When the reaction O-H* + AlCl3 → O-AlCl2* + HCl (first ligand exchange) on amorphous SiO2 with 4.1×10¹⁴ OH/cm² (surface supercell of 1.45 nm²) is calculated with r2SCAN+rVV10 (remark: one patch of a glass that a learned potential made), the length of the newly formed Al-O bond in the product is 1.74 Å.